Al2Fe3Ge (10-10) (P6_3/mmc), 12.6 Å thin film by HSE06 -> calculated Eg 0.0 eV
WPt3Ni (C2/c), (001) surface, 8.8 Å film by HSE06 -> calculated Eg 0.0 eV
TiHfSi4 (100) (Pmma), 9.0 Å thin film by HSE06 -> calculated Eg 0.0 eV
Bi3AsSe2 (C2/c) by r2SCAN -> calculated Eg 0.0 eV
zinc diarsenide (001) (P4_32_12), 4.8 Å thin film by HSE06 -> calculated Eg 2.0 eV [experiment: bulk ZnAs2 (P21/c): band gap 0.92 eV]
CsK2I3 (I4/mmm) by HSE06 -> calculated Eg 4.8 eV
AuCoS2 (P63/mmc) by LDA -> calculated Eg 0.2 eV
GaYCl4 (C2/m) by DD-r²SCANH -> calculated Eg 4.9 eV
Ir2Mo (Cmcm) by r²SCAN+rVV10+SOC -> calculated Eg 0.0 eV
Ta3Hf2Si4 (100) (P2_1/c), 12.8 Å thin film by r²SCAN+SOC -> calculated Eg 0.0 eV
MoWGeSi3 (010) (Cmcm), 11.9 Å thin film by HSE06 -> calculated Eg 0.0 eV
AuAsTe4 (C2/m) by HSE12s -> calculated Eg 0.0 eV
In2HfSiO7 (Cm), (010) surface, 4.4 Å film by HSE06 -> calculated Eg 3.7 eV
AlGa4N2P3 (Cm) by r2SCAN -> calculated Eg 0.0 eV
TlBaSb (P6_3mc) by HISS -> calculated Eg 1.2 eV
BeZnS2 (Pmn21) by r2SCAN -> calculated Eg 3.3 eV